Computed values

With r2SCAN meta-GGA, we obtain for tetragonal intermetallic Pt2NiSn (P4/mmm) a 5d orbital population per Pt atom (occupied states) of 9.1, an occupied Pt 5d band centre relative to EF of -3.72 eV, a 3d orbital population per Ni atom (occupied states) of 8.9, an occupied Ni 3d band centre relative to EF of -1.56 eV, a 5s orbital population per Sn atom (occupied states) of 1.4 and an occupied Sn 5s band centre relative to EF of -8.45 eV. Calculations on trigonal KPbNpCl6 (potassium lead neptunium chloride) (P-31c) with r2SCAN+rVV10 shifted to the HSE06 gap yield a RI (long-wavelength limit) of 1.72, an optical permittivity ε_opt of 2.95, a RI at 589 nm of 1.75, a long-wavelength Δn of 0.064, a birefringence at 589 nm of 0.071 and a reciprocal dispersive power of 37. Calculations on cubic elpasolite Cs2KYF6 with r2SCAN meta-GGA yield a non-SOC r2SCAN band gap of 7.56 eV. With HSE06 hybrid DFT, we obtain for monoclinic Ag2Pt3O8 (silver platinum oxide) (C2/m) a calculated energy gap of 0.0 eV. Calculations on BaZr(IO3)6 (P-1) with r2SCAN meta-GGA yield a conduction-band density-of-states effective mass of 2.9 mₑ, a conduction-band effective DOS at 300 K of 1.2e+20 per cm³, a gap to the next-higher conduction band of 0.01 eV, a hole mass of 15 mₑ, a valence-band density-of-states effective mass of 9.8 mₑ and an effective density of states in the valence band at 300 K of 7.7e+20 per cm³. Calculations on tetragonal intermetallic TaRhPt2 (P4/mmm) with r2SCAN meta-GGA yield an ε″ (interband, 3 eV) of 34 and an ε″ (interband, 5 eV) of 9.9. With r2SCAN meta-GGA, we obtain for triclinic Ca3W3N5 (calcium tungsten nitride) (P-1) an average partial charge on calcium by Bader partitioning of 1.44 e, an average partial charge on tungsten by Bader partitioning of 1.29 e and an average partial charge on nitrogen by Bader partitioning of -1.64 e. With r2SCAN+rVV10, we obtain for monoclinic Sr2IrP (strontium iridium phosphide) (P2_1/m) a reflectance at a wavelength of 450 nm of 36 %, a reflectance at a wavelength of 550 nm of 36 %, a reflectance at a wavelength of 633 nm of 40 % and a reflectance at a wavelength of 650 nm of 39 %. With r2SCAN meta-GGA, we obtain for monoclinic intermetallic Sr3Zn4Ga2 (C2/m) an absorption cross section per unit volume of a small sphere in water from 400 to 700 nm of 37 μm²/μm³ and an absorption cross section per unit volume of a small sphere in water from 700 to 1350 nm of 5.0 μm²/μm³. With r2SCAN+rVV10 shifted to the HSE06 gap, we obtain for monoclinic NaCeBrCl4 (C2/m) a refractive index for 589 nm light polarised at an angle of 32° to the a-axis of 1.92, a b-axis refractive index at 589 nm of 1.96 and a refractive index (589 nm, 46° from c) of 2.03. Calculations on trigonal Fr3Rb(TeO3)2 (P-3m1) with r2SCAN+rVV10 yield a conduction-band density-of-states effective mass of 2.6 mₑ, a conduction-band effective DOS at 300 K of 1.1e+20 per cm³, a gap to the next-higher conduction band of 0.69 eV, a hole mass of 3.6 mₑ, a valence-band density-of-states effective mass of 9.5 mₑ and an effective density of states in the valence band at 300 K of 7.4e+20 per cm³. With r2SCAN meta-GGA, we obtain for hexagonal Al5O8 (aluminum oxide) (P6_3mc) a ħω_p of 0.85 eV, a root-mean-square Fermi velocity of 0.84 ×10⁵ m/s, a ρ·λ of 65.8 ×10⁻¹⁶ Ω m², a minimum plasma frequency of 0.60 eV, a ħω_p (max) of 0.95 eV and a resistivity–mean free path product along the best axis of 53.9 ×10⁻¹⁶ Ω m². Calculations on Ca2Pd3InGa4 (P-4m2) with r2SCAN meta-GGA yield an EFG Vzz (Ca) of 1.50 ×10²¹ V/m², an EFG asymmetry (Ca) of 0.19, a Ca quadrupolar coupling constant CQ (absolute value) of 1.47 MHz, a Ca NQR frequency ν_NQR (highest line) of 0.315 MHz, an EFG Vzz (In) of -3.18 ×10²¹ V/m² and an EFG asymmetry (In) of 0.00. With r2SCAN+rVV10 shifted to the HSE06 gap, we obtain for monoclinic PbSiSe3 (C2/m) a refractive index (589 nm, 14° from c) of 2.86, a refractive index for 589 nm light polarised at an angle of 18° to the a-axis of 2.99 and a b-axis refractive index at 589 nm of 3.11. With r2SCAN+U, we obtain for monoclinic KMo2O2(PO4)(P2O7) (C2/c) a mean combined spin moment of each Mo atom and the polarization it induces of 1 μB. Calculations on tetragonal SbCl4F (I-4) with HSE06 hybrid DFT yield a calculated energy gap of 2.8 eV.